First-principles data

Compound & Space group & System & Theory & Remark & E$_{surf}$ [J m⁻²] \\
\hline
SrMgGa$_4$ (11-20) & P-6m2 & 4.4 Å slab & PET-OMat-S (machine-learned potential) & - & 0.55 \\
NbPt$_2$ (100) & Immm & 7.0 Å slab & r2SCAN+SOC & - & 2.40 \\
ordered TaW$_{4.5}$Mo$_{0.5}$ (10-10) & P-3m1 & 3.9 Å slab & r2SCAN+D3(BJ)-ATM & - & 3.79 \\
RbKC2 & Pnma & (010) surface, 11.4 Å film & r2SCAN+D3(BJ)-ATM & - & 0.35 \\
La$_3$P$_2$S (11-20) & P-3m1 & 8.4 Å slab & TM & doubtful: it includes the strain energy of another functional's geometry & 1.33 \\
NpAsTe (100) & P4/nmm & 10.1 Å slab & GGA-PBEsol & - & 1.07 \\
delafossite ScCuO2 & R-3m & (11-20) surface, 8.0 Å film & HSE06 hybrid DFT & - & 1.13 \\
AuAgCuIn (11-20) & P3m1 & 6.0 Å slab & HSE06 hybrid DFT & doubtful: it includes the strain energy of another functional's geometry & 0.67 \\
ordered Cd$_{0.5}$Hg$_{0.5}$S (100) & P-4m2 & 6.2 Å slab & GGA-PBEsol & - & 0.37 \\
Nb$_3$WC$_4$ (11-20) & R-3m & 6.3 Å slab & PET-OMat-S (machine-learned potential) & - & 2.46 \\
MoRu$_2$ (0001) & P6$_3$/mmc & 13.0 Å slab & DFT-LDA & - & 2.57 \\
TaPt$_2$ (110) & Immm & 11.4 Å slab & GGA-PBEsol & - & 2.19 \\